A neutral Zn-on-Se antisite defect (Zn_{Se}) (site 1 of 2) in Cd5ZnS4Se2 (P3m1) (36-atom cell) was studied in HSE06, where its computed largest eigenvalue gap in the neighborhood of the Fermi level equals 1.104 eV and its computed energy separation between the highest filled and lowest empty states equals 1.104 eV.
Experimentally, undoped Cu2ZnSiSe4 (wurtz-stannite, Pmn21) has a band gap of 2.2 eV (300 K, indirect). Within HISS, Ga on the Cu site (Ga_{Cu}) in wurtzite-stannite copper zinc silicon selenide (1 in 8) is found to have a computed largest eigenvalue gap in the neighborhood of the Fermi level of 1.972 eV and a computed energy separation between the highest filled and lowest empty states of 1.972 eV.
Within r2SCAN+D3(BJ), ordered In0.25Ga0.75Se0.5S0.5 (P-3m1) is found to have a computed largest eigenvalue gap in the neighborhood of the Fermi level of 1.456 eV and a computed energy separation between the highest filled and lowest empty states of 1.456 eV.
Within HSE06, Ga6Al2P3As5 (Pm) is found to have a computed largest eigenvalue gap in the neighborhood of the Fermi level of 1.923 eV and a computed energy separation between the highest filled and lowest empty states of 1.923 eV.
A neutral Te-on-S antisite defect (Te_{S}) in CaScCuS2Te (Cmcm) (36-atom cell) was studied in HSE12, where its computed largest eigenvalue gap in the neighborhood of the Fermi level equals 1.083 eV and its computed energy separation between the highest filled and lowest empty states equals 1.083 eV.
Within r2SCAN, Se on the O site (Se_{O}) (next to 4 In) in ordered In1.5Al0.5O3 (P-6m2) (1 in 18) is found to have a computed largest eigenvalue gap in the neighborhood of the Fermi level of 0.951 eV and a computed energy separation between the highest filled and lowest empty states of 0.951 eV.
Sb on the Ge site (Sb_{Ge}) in Ge2As2Te5 (P-3m1) (1 in 8) was studied in LAK, where its computed largest eigenvalue gap in the neighborhood of the Fermi level equals 0.200 eV and its computed energy separation between the highest filled and lowest empty states equals 0.000 eV.
Ge on the Pb site (Ge_{Pb}) in francium lead fluoride (FrPbF3) (Pm-3m) (1 in 7) was studied in PBEsol, where its computed largest eigenvalue gap in the neighborhood of the Fermi level equals 2.375 eV and its computed energy separation between the highest filled and lowest empty states equals 2.375 eV.